We ran GGA-PBEsol on Co at the [1$\bar{1}$00](11$\bar{2}$4) STGB in hcp Ru (tilt axis [1$\bar{1}$00], boundary plane (11$\bar{2}$4)) (one solute atom per 0.65 nm²) (remark: the same calculation in r2SCAN missed its lab check) and found that its minimum segregation energy over all sites, relative to a substitutional site in bulk Ru (negative if bound) is -0.36 eV.

We ran transition-state theory on r²SCAN+rVV10 on the reaction GeH4 → GeH3* + H* on Ge(100)-(2×1), with one H on each dimer atom (1.28 nm² cell, gas at 10 Pa) (remark: this method missed its lab check on sticking probabilities; with estimated vibrations) and found that its log10(ν / s⁻¹) of the reaction out of the adsorbed state at 250 °C is 12.8 and its decadic logarithm of the rate coefficient in s⁻¹ for reaction out of the adsorbed state at 250 °C is -5.6.